Calculated properties

Q: What does HSE06 give for zinc at the gallium position next to iron at the gallium position in β-gallium oxide (C2/m, No. 12) (charge -1, spin 5/2, on the Ga site with 4 O at a mean 1.84 Å and the Ga site with 6 O at a mean 2.00 Å, about C1 symmetry, nucleus: Ga with 6 O at 1.89 to 2.09 Å, 3.02 Å from the atom with the most spin)?
A: The quadrupole coupling eQVzz/h of ⁶⁹Ga is -13.0 MHz, the field-gradient asymmetry η is 0.79, the net spin on the atom (in its Voronoi cell) is 0.005 electrons, the net s spin on the atom (in its PAW sphere) is 0.002 electrons, the net p spin on the atom (in its PAW sphere) is 0.003 electrons and the net d spin on the atom (in its PAW sphere) is 0.001 electrons.

Task: estimate the PBEsol result for the band of the wag of CH2 bonded to C and N (mixed with the umbrella of CH3 bonded to C; 3 modes per cell) at the reacting site after the step N-H* + Hf(NEtMe)4 → N-Hf(NEtMe)3* + HNEtMe on silicon (100)-(2×1) surface with one NH₂ group and one hydrogen atom per dimer and the groups lined up on one side of the row (supercell cross-section 1.2 nm²) (remark: the product may have lower forms).
Answer: harmonic wavenumber (intensity-weighted mean) 1319 cm-1

Q: What does LDA give for the perovskite polymorph of KNbO₃ (monodomain R3m phase under (111) epitaxial strain of -2%, referred to pseudocubic axes a ≤ b ≤ c, fixed-strain response at 0 K) (remark: the same calculation in r2SCAN+rVV10 missed its lab check; the cell is polar, so this may be a frozen ferroelectric's response)?
A: The lowest principal static permittivity is 73.5, the middle principal static permittivity is 106 and the highest principal static permittivity is 106.

Task: estimate the r2SCAN molecular dynamics result for the recoil ejection of F from the surface of surface obtained by adding 3.6 F atoms per nm² to bare Mo(110) (F knocked outward at 0° to the surface normal, no atom higher, 3 F-Mo bonds to the substrate, 0.84 nm² supercell at 0 K) (remark: not checked against measurements).
Answer: outward kinetic energy left to the F once it has escaped (estimated after a recoil of 7.875 eV) 2.39 eV

Task: estimate the r²SCAN result for an O atom (bonded to 1 Ga and 2 Zn; 2.64 Å from the defect) at interstitial H (charge -1; as a hydroxyl; nearest metals Zn at 2.4 Å, Ga at 2.4 Å, Zn at 2.5 Å, Zn at 2.6 Å and Ga at 2.6 Å) in In-Ga-Zn oxide (amorphous, 1:3:6 metal atomic ratio) (remark: such values missed their lab check; a learned potential made the glass; metals trap two of the electrons, and in HSE06 such forms are almost never as stable as charge +1; includes a lasting rearrangement of the glass; the sign means little, as η is near 1).
Answer: quadrupole coupling C_Q of ¹⁷O -3.40 MHz and field-gradient asymmetry η 0.91

Q: What does G0W0@ωB97X-D3(BJ)//ωB97X-D3(BJ) give for gaseous SiH2(NHtBu)2 (name: bis(tert-butylamino)silane (BTBAS))?
A: The binding energy of occupied level 1 (counted from the highest, with levels of like energy grouped) is 8.6 eV, the binding energy of occupied level 2 (counted from the highest, with levels of like energy grouped) is 9.1 eV, the binding energy of occupied level 3 (counted from the highest, with levels of like energy grouped) is 11.5 eV, the binding energy of occupied level 4 (counted from the highest, with levels of like energy grouped) is 11.7 eV, the binding energy of occupied level 5 (counted from the highest, with levels of like energy grouped) is 12.1 eV and the binding energy of occupied level 6 (counted from the highest, with levels of like energy grouped) is 12.3 eV.

Task: estimate the HSE06 result for an oxygen vacancy next to titanium at the hafnium position in zircon-type hafnium silicate (charge -1, spin 1/2, about Cs symmetry, nucleus: Si with 3 O at 1.68 to 1.69 Å, 3.37 Å from the atom with the most spin) (remark: the isotropic part lacks core polarization).
Answer: isotropic ²⁹Si hyperfine coupling a 37.0 MHz and axial ²⁹Si hyperfine coupling b (A∥ = a + 2b) 1.14 MHz

Task: estimate the PBEsol result for an isolated N adatom on the bare InP(110) surface (remark: not checked against measurements; the adatom is metastable, as it's lower once it enters or rearranges the surface).
Answer: adsorption energy from the free atom (negative if bound) -3.629 eV

Q: What does DD-PBE0 on HSE06 geometries give for the fluorine interstitial next to chlorine at the oxygen position in m-zirconia (+1 charge state, spin-1/2, at the O site with 3 Zr neighbors at an average distance of 2.09 Å, near-C1 symmetry) (remark: this charge is never the stable one)?
A: The net spin on all the Cl atoms is 0.25 electrons, the net spin on all the F atoms is 0.01 electrons, the net spin on all the O atoms is 0.76 electrons and the net spin on all the Zr atoms is -0.02 electrons.

Q: What does transition-state theory on rev-vdW-DF2//r2SCAN+rVV10 give for the reaction AlMe2* → AlMe* + Me* (further dissociation; following AlMe3 → AlMe2* + Me*; the grafted Al is bonded to two Ge of the surface) on Ge(100)-p(2×2) with tilted dimers and no adsorbates (periodic surface cell, 1.28 nm²) (remark: not checked against measurements)?
A: The log10 of the rate constant of crossing the barrier in s⁻¹ (100 °C) is 2.5, the log10 of the rate constant of crossing the barrier in s⁻¹ (200 °C) is 4.5, the log10 of the rate constant of crossing the barrier in s⁻¹ (300 °C) is 5.9 and the log10 of the rate constant of crossing the barrier in s⁻¹ (400 °C) is 6.8.

Task: estimate the DD-r2SCAN result for sulfur at the nitrogen position next to lithium at the aluminum position in wurtzite aluminum nitride (P6₃mc, No. 186) (most favourable atomic arrangement for each defect charge) (remark: its two charges lie on unlike sites or axes; not checked against measurements).
Answer: transition level above valence band (+1/0) 1.39 eV, pressure coefficient of the transition level's height above the valence band (+1/0) -2 meV/GPa and pressure coefficient of the transition level's depth below the conduction band (+1/0) 46 meV/GPa

Q: What does DD-RSH-CAM give for the boron interstitial in B1 lead sulfide?
A: The distance from the B atom to its nearest neighbour, S (charge +3) is 1.95 Å.

Q: What does r2SCAN+rVV10 give for HfCp(NMe2)3 adsorbed on Si0.5Ge0.5(100), with OH on each dimer's Si and H on its Ge, on alternate sides of the row (molecular adsorbate, areal density 0.82 nm⁻²) (remark: one random arrangement of the alloy)?
A: The deformation energy of the surface is 0.24 eV, the deformation energy of the adsorbate is 0.12 eV, the interaction energy of the deformed adsorbate and surface is -1.39 eV and the nonlocal dispersion term of the adsorption energy is -0.59 eV.

Q: What does DD-PBE0 on HSE06 geometries give for S on O's site next to Zr on Hf's site in monoclinic HfO2 (P21/c) (charge +1, spin 1/2, on the O site with 3 Hf at a mean 2.08 Å, about C1 symmetry, nucleus: O with 1 Zr at 2.06 Å and 2 Hf at 2.10 to 2.15 Å, 3.0 Å from the atom with the most spin) (remark: this charge is never the stable one)?
A: The isotropic ¹⁷O hyperfine coupling a is -5.91 MHz, the axial ¹⁷O hyperfine coupling b (A∥ = a + 2b) is -3.87 MHz, the quadrupole coupling eQVzz/h of ¹⁷O is 1.71 MHz and the net spin on the atom (in its Voronoi cell) is 0.026 electrons.

Q: What does HSE06 on r2SCAN geometries give for an H atom (of a hydroxyl; nearest O at 1.020 and 1.54 Å; its O has In at 2.17 Å (which has 6 O), In at 2.20 Å (6 O), In at 2.44 Å (6 O)) at interstitial H (charge +1; as a hydroxyl; nearest metals In at 2.5 Å, In at 2.6 Å, In at 2.8 Å, Ga at 2.8 Å and In at 3.1 Å) in amorphous In-Ga oxide (In:Ga = 2:1) (remark: such values missed their lab check, which had only other elements; a learned potential made the glass)?
A: The quadrupole coupling C_Q of ²H is 0.151 MHz and the field-gradient asymmetry η is 0.07.

Task: estimate the transition-state theory on RPBE//r2SCAN+rVV10 result for the etch step (*N)2(*NH)SiF + HF(g) + NH3(g) → (*N)(*NH)SiF2 + *NH + NH3(g) (HF breaking the Si-N back bond (to *N), with NH3 as the proton's relay) on amorphous Si3N4 with 4.3 F and 4.3 NH per nm² (at the Si that starts bonded to F at 1.59, N at 1.69, N at 1.80 and N at 1.84 Å, whose 1.84 Å bond breaks, 1.16 nm² cell) (remark: r2SCAN+rVV10 missed its lab check on barriers; its edge-sharing tetrahedra may be unusually reactive; one patch of a glass that a learned potential made; one site of one small amorphous model; the surface is metastable, as it has a lower form; this method's largest rise lies between other states).
Answer: log10 of the rate constant of crossing the barrier in s⁻¹ (from the adsorbed state, 25 °C) 2.7, log10 of the rate constant of crossing the barrier in s⁻¹ (from the adsorbed state, 250 °C) 6.9 and log10 of the rate constant of crossing the barrier in s⁻¹ (from the adsorbed state, 600 °C) 9.1